Calculated properties

[DFT (r2SCAN)] Cr3MoN (space group Pm-3m): Mo 4d orbital occupancy per atom = 5.3, centre of gravity of the occupied Mo 4d states with respect to the Fermi energy = -2.26 eV, Cr 3d orbital occupancy per atom = 4.9, centre of gravity of the occupied Cr 3d states with respect to the Fermi energy = -2.29 eV, N 2p orbital occupancy per atom = 4.1, centre of gravity of the occupied N 2p states with respect to the Fermi energy = -6.63 eV